Simulation summary

According to r2SCAN+rVV10, a free-standing (110) film of 5 cation layers cut from zinc blende (F-43m) AlN (indices based on a 4.4 × 4.4 × 4.4 Å unit cell, bare surfaces) (remark: this method missed its lab check) has a Δd_1,2/d_bulk (cation layers counted from the surface, average of both surfaces) of -15.1 % and a Δd_2,3/d_bulk (cation layers counted from the surface, average of both surfaces) of 2.9 %.
According to PBEsol on r2SCAN geometries, V on Ag's site at the top of the slip by 1/6[11-2] on (111) in Ag (Fm-3m) (remark: not checked against measurements) has an E_seg at the site nearest the fault plane, negative for binding of 0.045 eV and a segregation energy at the lowest-energy site near the fault (negative = bound) of 0.004 eV.
At the CCSD(T)//PBE0-D3(BJ) level, the gas-phase reaction P(NEtMe)3 + H2O → P(NEtMe)2(OH) + HNEtMe (remark: not checked against measurements; the barrier from the reactants' complex may be much higher) shows an apparent enthalpy barrier of the single step at 298 K, relative to infinitely separated reactants of 129.6 kJ mol⁻¹.
At the scalar-relativistic CCSD(T) level, an isolated pair of neutral Li and As atoms (lowest electronic state found, relative to the separate atoms) (remark: not checked against measurements) shows a pair interaction energy at an interatomic distance of 1.4 Å of 5.105 eV, a pair interaction energy at an interatomic distance of 1.5 Å of 3.494 eV, a pair interaction energy at an interatomic distance of 1.6 Å of 2.000 eV, a pair interaction energy at an interatomic distance of 1.8 Å of 0.209 eV and a pair interaction energy at an interatomic distance of 2 Å of -0.927 eV.